First-principles data

Within HSE06 at r²SCAN's lattice, a defect pair of a P antisite on the In site and a P antisite on the In site (P_In–P_In) in zincblende InP in #216 (charge -2, C1 symmetry) (remark: further local modes may be missing) is found to have a mean distance from P to 3 P neighbours (for one of the defect's two P, 64-site cell, one k-point) of 2.177 Å and a mean distance from P to 2 P neighbours (for the other of the defect's two P, 64-site cell, one k-point) of 2.188 Å.